{"formula": "N solute at an asymmetric Σ75 (3 -4 0)/(2 -11 10) boundary (θ = 52.2°) in BCC Mo", "case": "energetically lowest configuration sampled, 1.34 solute atoms per square nanometre", "xc": "PBEsol", "remark": "not checked against measurements", "average segregation energy per solute atom, referenced to the solute's most stable site in bulk Mo (negative = bound) [eV]": -2.11}